tetragonal GeO4Rh in No. 109, double counting: following, kelvin: 600 by PBEsol+DMFT at 600 K -> proportion of states on the magnetic ions at the poorer edge of the DMFT band gap, defined as 0 if the gap is absent or set by a broad band 0.0 %
UB2C in R-3m by r²SCAN -> max. atomic moment 1.74 μ_B, abs((N_↑ − N_↓)/(N_↑ + N_↓)) at E_F 6 %, energy change from FM to the most stable non-FM ordering -35 meV per magnetic atom
trigonal KAu3S2 (potassium gold sulfide) in No. 164 by an optimally tuned hybrid with spin-orbit coupling -> computed energy gap 2.58 eV
rhombohedral As2BaCd2O8 in No. 148 by r²SCAN -> ΔE_f -1.79 eV/atom
Zr6CoSn2 in P-62m by r²SCAN -> ΔE_f -0.45 eV/atom
monoclinic NiMnCrO4 (nickel manganese chromium oxide) in No. 15 by r2SCAN+U -> density ρ 5.19 g/cm³, decomposition energy ΔE_d (compound minus competing phases) 59 meV per atom
orthorhombic YN (yttrium nitride) in No. 63 by GGA-PBE -> computed energy gap 0.51 eV [experimental value: YN (Fm-3m): band gap 1.5 eV]
triclinic BiAl4Se5 (bismuth aluminum selenide) in No. 1 by r2SCAN+rVV10 (remark: the crystal is unstable) -> decomposition energy for Se(s) loss 1.49 eV per Se atom
hexagonal BaCa2F6 (barium calcium fluoride) in No. 193 by r²SCAN -> ΔE_f -4.11 eV/atom
monoclinic Rb2AgInF6 (rubidium silver indium fluoride) in No. 15 by r²SCAN -> ΔE_f -2.57 eV/atom
tetragonal Li2BaSnS4 (lithium barium tin sulfide) in No. 121 by r2SCANh -> computed E_g^dir 3.60 eV, density ρ 3.46 g/cm³, decomposition energy ΔE_d (compound minus competing phases) -38 meV per atom [experimental value: band gap 3.07 eV (tetragonal), density 3.52 g/cm³ (tetragonal, calculated from X-ray cell)]
monoclinic Sc-Ni-Ga compound Sc4Ni5Ga3 in No. 6 by GGA-PBE -> V/N 15.5 Å³/atom
orthorhombic Cl2F2KTi in No. 65 by r2SCAN+U -> density ρ 2.53 g/cm³, decomposition energy ΔE_d (compound minus competing phases) -14 meV per atom
hexagonal Mg-Pt compound Mg2Pt in No. 189 by r²SCAN -> computed energy gap 0.00 eV
tetragonal Ce-Ir-Sn compound CeIr2Sn2 in No. 129 by r²SCAN -> ΔE_f -0.63 eV/atom
S2O3Cl4 in P-1 by r2SCAN+D4 -> computed energy gap 2.56 eV